{"compound": "bare Cu(110) surface", "system": "ordered monolayer of the amine C8H19N (R-NH2 → RNH2*, R = octyl), molecular coverage 3.72 nm⁻², 1 per periodic cell", "method": "rev-vdW-DF2", "remark": "this kind of calculation missed its lab check; such tilts were far too large", "chain tilt θt away from the perpendicular to the surface [degrees]": 49}
{"compound": "gas-phase dissociative ionization e⁻ + RuH(hfac)(CO)2 → Ru(hfac)(CO)2⁺ + H + 2 e⁻", "system": "hfac: hexafluoroacetylacetonato", "method": "r2SCAN-D4//ωB97X-D3(BJ)", "remark": "not checked against measurements", "thermodynamic energy threshold E_thr at 0 K [eV]": 11.32}
{"compound": "shorted MIM capacitor with a wurtzite Al0.67Sc0.33N(0001) dielectric and Mo(110) electrodes", "system": "8 cation planes thick, ordered alloy with zigzag chains of the rarer cation, bcc Mo strained to fit the film, abrupt single-domain model, with 1 N removed and 1 O added for each outermost cation at its top interface, polarized away from the top interface, planes counted from the interface that the polarization points away from", "method": "r2SCAN+rVV10", "remark": "not checked against measurements", "out-of-plane polar cation–anion displacement δz in cation plane 2 [Å]": 0.53, "out-of-plane polar cation–anion displacement δz in cation plane 3 [Å]": 0.53, "out-of-plane polar cation–anion displacement δz in cation plane 4 [Å]": 0.52, "out-of-plane polar cation–anion displacement δz in cation plane 5 [Å]": 0.52, "out-of-plane polar cation–anion displacement δz in cation plane 6 [Å]": 0.52, "out-of-plane polar cation–anion displacement δz in cation plane 7 [Å]": 0.52}
{"compound": "ZnInGaO4", "space_group": "R3m", "system": "In vacancy, ordered approximant, net defect charge -3 e, 1×10²⁶ defects/m³, e-ph scattering omitted", "method": "PBEsol (partly with r2SCAN force constants) + T-matrix and Boltzmann transport", "remark": "the same calculation in r2SCAN missed its lab check on dopants that give free carriers; the defect's scattering is probably a little low; the real, disordered material conducts heat much less well; a lower structure may have been missed; this charge state may not be the stable one", "phonon thermal conductivity parallel to the c-axis at T = 300 K [W/mK]": 12.6}
{"compound": "gaseous BH3(py)", "system": "name: trihydrido(pyridine)boron", "method": "binary-encounter-Bethe (BEB) theory on G0W0 levels//ωB97X-D3(BJ)", "remark": "not checked against measurements", "electron-impact total ionization cross section (TICS) at 70 eV [Å²]": 16.2, "electron-impact total ionization cross section (TICS) at 100 eV [Å²]": 15.7, "electron-impact total ionization cross section (TICS) at 200 eV [Å²]": 12.4, "electron-impact total ionization cross section (TICS) at 500 eV [Å²]": 7.23, "electron-impact total ionization cross section (TICS) at 1000 eV [Å²]": 4.37}
{"compound": "bare monoclinic-phase HfO2 (001) substrate", "system": "surface Hf atom (bonded to 6 O, and to O of the adsorbate; 1.1 Å below the adsorbate-free surface's top heavy atom) beside intact adsorbed Si(OEt)4, adsorbate coverage of 0.95 per nm²", "method": "PBEsol ΔSCF on r2SCAN+rVV10 geometries", "remark": "its lab check passed, but had no case like this; the surface is metastable, as it has a lower form; partly dissociated, with a bond stretched by over 18%; its calibration, in a metal, may not carry over; at best metastable, as a reacted form is lower; less sure for a transition metal in a compound", "Hf 4f7/2 binding energy (referenced to the vacuum level of the adsorbate-free surface, calibrated to one measured line) [eV]": 22.07}
{"compound": "ordered Hf0.5Zr0.5O2", "space_group": "Pc", "system": "Si_Hf-O_i complex, polar orthorhombic phase, alternating Hf and Zr (001) planes, +2 charge state, 4-fold coordinated O site, C1 symmetry", "method": "PBEsol at r2SCAN's lattice", "average distance between the defect Si atom and 3 neighboring O atoms [Å]": 1.657, "length of the defect's shortest O-O bond [Å]": 1.456, "2nd-shortest O-O bond length at the defect [Å]": 1.464}
{"compound": "polar Pca2₁ phase of HfO2 with 6.25 cat.% Al and 6.25 cat.% Nb", "system": "uniform switching with polar-spacer interchange, (001) film, ε_biax = -2%, one quasirandom Hf28Al2Nb2O64 cell", "method": "DFT-LDA", "remark": "the same calculation in r2SCAN+rVV10 missed its lab check; real films switch at far lower fields", "forward intrinsic coercive field (maximum-slope estimate from the switching path) [MV/cm]": 17.1, "intrinsic Ec from the steepest slope of the path (backward) [MV/cm]": 16.2}
{"compound": "amorphous indium-gallium oxide (1:2 In:Ga)", "system": "O atom (bonded to 3 Ga; 3.52 Å from the defect) at an O vacancy holding one H (charge +1; as H on metal; the missing O was bonded to 1 In and 3 Ga; nearest metals Ga at 1.9 Å, Ga at 1.9 Å, Ga at 2.2 Å, In at 2.3 Å and Ga at 3.4 Å)", "method": "LAK on r2SCAN geometries", "remark": "such values missed their lab check; a learned potential made the glass; the sign means little, as η is near 1", "¹⁷O NMR quadrupolar coupling parameter C_Q [MHz]": -3.13}
{"compound": "H_i in the interface region of Al2O3 on As-terminated GaAs(001)", "system": "interface 2: Al2O3/bottom GaAs(001) face, termination: As, depth into GaAs: 1.0 Å, bonded neighbors: 1 As (charge +1), 1 As (charge -1)", "method": "HSE", "remark": "one site in one model; one charge is only metastable; this method missed its lab check", "defect transition level (+1/0) above EV of GaAs [eV]": 1.45, "EC − Et (+1/0, GaAs) [eV]": -0.20, "defect level (+1/0) above EV of a-Al2O3 [eV]": 5.10, "(+1/0) charge transition level below the CBM of amorphous Al2O3 [eV]": 0.34}
{"compound": "IrCp(CO)2 adsorbed on Ir(111) precovered with 5.0 O per nm²", "system": "surface cell area 1.61 nm²", "method": "optB88-vdW//rev-vdW-DF2", "remark": "the same calculation in rev-vdW-DF2 missed its lab check on clean surfaces; an adsorbate's ring lies on the surface, and has nearly left its metal", "adsorbate binding energy (negative = attractive) [eV]": -2.75, "E_ads − E_ads(clean surface), positive if weaker [eV]": 0.70}
{"compound": "Hf0.75Zr0.25O2 with the monoclinic P21/c structure, Sc acceptors on 12.5% of the cation sublattice, O-site vacancies (3.12%) providing charge compensation", "system": "relaxed lattice parameters and positions (zero stress), one Hf21Zr7Sc4O62 SQS, no configurational averaging", "method": "DFT-LDA", "remark": "not checked against measurements", "ΔE vs. Pca2_1 [meV per formula unit]": -38.7}
{"compound": "Co(Me-amd)2 adsorbed on Si-terminated CoSi2(111) precovered with 6.1 Co per nm²", "system": "1.49 nm² cell, Me-amd: N,N'-dimethylacetamidinate", "method": "RPBE//rev-vdW-DF2", "remark": "the same calculation in rev-vdW-DF2 missed its lab check on clean surfaces; it binds differently on the clean surface", "E_ads − E_ads(clean surface), positive if weaker [eV]": 0.57}
{"compound": "the reaction Ru(Me-amd)2(CO)2* → Ru(CH3NC(CH3)NCH2)(Me-amd)(CO)2* + H* on Al-terminated RuAl(100) precovered with 1.9 Me-amd per nm²", "system": "1.61 nm² cell, Me-amd: N,N'-dimethylacetamidinate", "method": "optB88-vdW//rev-vdW-DF2", "remark": "the same calculation in rev-vdW-DF2 missed its lab check on clean surfaces' barriers", "ETS − EIS, with the adsorbed reactant as initial state [eV]": 1.43}
{"compound": "α-cristobalite SiO2(101) with 4.9 single silanols per nm²", "system": "band of the O-H stretch of OH bonded to Hf and Si (one mode per cell) at the reacting site before the step Hf-O-H* + Zr(NMe2)4 → Hf-O-Zr(NMe2)3* + HNMe2 (earlier: HfCl4 binds at O-H and loses Cl as HCl, then H2O replaces the grafted group's Cl with OH, releasing HCl (three times)), 1.6 nm² cell", "method": "GGA-PBEsol", "remark": "not checked against measurements", "out-of-plane IR intensity per cell [km/mol]": 23}
{"compound": "4H-SiC", "space_group": "P63mc", "system": "Al on Si's site next to B on C's site, in its lowest form at each charge", "method": "r²SCAN", "remark": "not checked against measurements", "lowest principal value of the defect elastic dipole, q = -1, Fermi energy at the valence-band maximum (expansion positive) [eV]": 5.2, "middle of the three eigenvalues of the elastic dipole P, charge state q = -1, Fermi level pinned at the VBM, P > 0 for expansion [eV]": 12.9, "P_max(q = -1, EF = E_VBM), largest eigenvalue of the elastic dipole tensor (positive = expansion) [eV]": 17.3}